Task: estimate the DFT (PBE) result for Y4PS3 in Pm-3m.
Answer: bulk modulus 93 GPa

Task: estimate the MACE-MPA-0 (machine-learned potential) result for Ni3Co5Fe8 in P2/m ((001) plane strained biaxially by -0.8%) (remark: doubtful: it relaxed to a cell whose proportions differ from the given one's by over 8%).
Answer: volume 11.6 Å³ per atom

Q: What does SevenNet-l3i5 (machine-learned potential) give for GaBiO3 in Imma?
A: The bulk modulus is 149 GPa.

Task: estimate the r2SCAN meta-GGA result for InCa3 in Fm-3m ((111) plane strained biaxially by +0.75%).
Answer: density of states within about 0.2 eV of the Fermi level 0.657 states/eV per atom, mean Fermi velocity 4.328 10⁵ m/s, energy relative to the unstrained cell 0.802 meV/atom and mean in-plane stress, positive in tension 0.497 GPa

Task: estimate the DFT (PBE) result for FeNiO2 in P3m1 (-2.4% biaxial strain in the (0001) plane).
Answer: strain normal to the (0001) plane 3.499 %

Q: What does DFT (PBE) give for SnGe2 in P-6m2 ((0001) plane strained biaxially by +2%)?
A: The volume is 28.8 Å³ per atom.

Q: What does DFT-LDA give for a two-dimensional crystal of CrSBr?
A: The largest spin moment on one atom is 2.797 μB.

Q: What does DFT (PBEsol) give for Ti2LaKO6 in Pmm2?
A: The formation energy is -3.19 eV per atom.

Q: What does GW (G0W0@PBEsol) give for WTiO5 in I4mm?
A: The calculated band gap is 2.02 eV.

Q: What does DFT (PBEsol) give for Ti3C2F in P-4m2 (+1.12% shear strain between [100] and [001])?
A: The density of states within about 0.2 eV of the Fermi level is 0.886 states/eV per atom, the energy relative to the unstrained cell is 0.298 meV/atom and the shear stress is 0.740 GPa.

Task: estimate the SevenNet-0 (machine-learned potential) result for NaRbHI in P4mm (+2% strain along the [001] axis, no transverse cell relaxation).
Answer: energy relative to the unstrained cell 0.799 meV/atom and uniaxial stress, positive in tension 0.351 GPa

Q: What does DFT-LDA give for La2GaAlO6 in C2/m (-1% biaxial strain in the (001) plane)?
A: The longest distance from Al to its first shell of neighbours is 1.881 Å and the strain normal to the (001) plane is 0.664 %.

Q: What does DFT (PBEsol) give for Nb3Mo3Al2 in Pmm2 (+1.6% uniaxial strain along [100])?
A: The volume is 16.0 Å³ per atom.

Task: estimate the DFT (PBEsol) result for SnHfO4 in Pnc2.
Answer: density 8.299 g/cm³, mean distance to the nearest neighbour 2.034 Å, lattice constant a 5.215 Å, lattice constant b 4.871 Å, lattice constant c 5.691 Å and mean distance from the Sn site to its 7 nearest neighbours 2.253 Å

Task: estimate the AM05 result for a two-dimensional crystal of ordered GaSe0.5S0.5 (remark: doubtful).
Answer: ionization energy 5.76 eV

Task: estimate the DFT (PBEsol) result for Pt2Ge in P63/mmc.
Answer: density of states within about 0.2 eV of the Fermi level 0.546 states/eV per atom